{"formula": "InAlSn2O6", "sg": "R3", "case": "under biaxial strain of -1% in the (0001) plane", "xc": "LDA", "CBM effective mass [mₑ]": 1.58}
{"formula": "Sr2HfTiO6", "sg": "P4/mmm", "xc": "SCAN", "remark": "doubtful", "CBM effective mass [mₑ]": 0.71}
{"formula": "Ba2ScNbO6", "sg": "P4/mmm", "case": "+2% uniaxial strain along [110]", "xc": "revTPSS", "remark": "doubtful", "CBM effective mass [mₑ]": 0.42}
{"formula": "HfTi3O8", "sg": "C222", "case": "+2.25% uniaxial strain along [100]", "xc": "revPBE", "CBM effective mass [mₑ]": 0.70}
{"formula": "Sn6SiO8", "sg": "P63mc", "case": "-2.4% biaxial strain in the (0001) plane, other dimensions held", "xc": "PBEsol", "CBM effective mass [mₑ]": 0.31}
{"formula": "InGaAlP3", "sg": "Imm2", "case": "+1.5% biaxial strain in the (001) plane", "xc": "PBE+D3(BJ)", "CBM effective mass [mₑ]": 0.12}
{"formula": "AgGaSSe", "sg": "C2", "case": "C2 site ordering", "xc": "RPBE", "CBM effective mass [mₑ]": 0.11}
{"formula": "Sc2Ti2O7", "sg": "C2/m", "xc": "PBEsol", "remark": "doubtful", "CBM effective mass [mₑ]": 2.81}
{"formula": "GeBiSb3Te7", "sg": "P3m1", "xc": "rVV10", "remark": "doubtful: the gap is so narrow that the bands may be inverted", "CBM effective mass [mₑ]": 0.10}
{"formula": "NaNbS2", "sg": "P63/mmc", "xc": "PBEsol", "CBM effective mass [mₑ]": 0.57}
{"formula": "Sr3HfTi2O9", "sg": "P4/mmm", "case": "under biaxial strain of -0.5% in the (100) plane", "xc": "PBEsol", "CBM effective mass [mₑ]": 0.60}
{"formula": "HfPtS4", "sg": "P2/m", "xc": "LDA", "CBM effective mass [mₑ]": 0.43}
{"formula": "YGaAlN3", "sg": "Cm", "case": "+1.5% axial strain in the [100] direction", "xc": "PBE", "CBM effective mass [mₑ]": 0.69}
{"formula": "Li4TaBiNb2O12", "sg": "R3", "xc": "r2SCAN+D3(BJ)", "CBM effective mass [mₑ]": 2.40}
{"formula": "ordered GaTe0.5Se0.5", "sg": "P3m1", "case": "under biaxial strain of -0.8% in the (0001) plane", "xc": "PBE+D3(BJ)", "CBM effective mass [mₑ]": 0.09}
{"formula": "InGa3TeSe3", "sg": "P3m1", "xc": "r2SCAN+D4", "CBM effective mass [mₑ]": 0.12}
{"formula": "GaAlS3", "sg": "R-3", "xc": "PBEsol", "remark": "doubtful", "CBM effective mass [mₑ]": 0.15}
{"formula": "yttrium orthoaluminate", "sg": "Imma", "case": "under uniaxial strain of +1.5% in the [001] direction, other dimensions fixed", "xc": "LAK", "CBM effective mass [mₑ]": 0.83}
{"formula": "ScLuO3", "sg": "R-3c", "xc": "PBE", "CBM effective mass [mₑ]": 0.64}
{"formula": "HfSnS4", "sg": "P-3m1", "xc": "r2SCAN+rVV10", "CBM effective mass [mₑ]": 0.45}
{"formula": "ordered Si0.5Ge0.5", "sg": "C2/m", "case": "under biaxial strain of -0.75% in the (100) plane", "xc": "GFN1-xTB (tight binding)", "remark": "doubtful", "CBM effective mass [mₑ]": 0.35}
{"formula": "KLiO8I2", "sg": "R-3m", "case": "at 5 GPa", "xc": "GLLB-SC", "CBM effective mass [mₑ]": 0.55}
{"formula": "ZrGe5N8", "sg": "R-3m", "xc": "rev-vdW-DF2", "CBM effective mass [mₑ]": 0.12}
{"formula": "ScGaAl2N4", "sg": "Cm", "case": "at 2.5 GPa", "xc": "PBE", "CBM effective mass [mₑ]": 0.29}
{"formula": "ordered Cd0.875Zn0.125Te", "sg": "P3m1", "xc": "PBEsol", "CBM effective mass [mₑ]": 0.06}
{"formula": "yttrium niobate", "sg": "P-4m2", "xc": "PBEsol", "remark": "doubtful", "CBM effective mass [mₑ]": 0.60}
{"formula": "ordered Sn0.875Ge0.125O", "sg": "Cm", "xc": "vdW-DF-C09", "remark": "doubtful: it relaxed to a cell whose proportions differ from the given one's by over 8%", "CBM effective mass [mₑ]": 0.29}
{"formula": "cubic perovskite CaHfO3", "sg": "Pm-3m", "case": "at 4 GPa", "xc": "WC", "CBM effective mass [mₑ]": 0.49}
{"formula": "Al2InGaO6", "sg": "P-3m1", "xc": "mBJ", "CBM effective mass [mₑ]": 0.38}
{"formula": "In4GaSc3N8", "sg": "P3m1", "xc": "PBEsol", "CBM effective mass [mₑ]": 0.18}
{"formula": "KLaZr2O6", "sg": "Fm-3m", "xc": "mBJ", "remark": "doubtful", "CBM effective mass [mₑ]": 9.03}
{"formula": "beta-silicon tetrabromide", "xc": "PBEsol+D3(BJ)", "CBM effective mass [mₑ]": 1.39}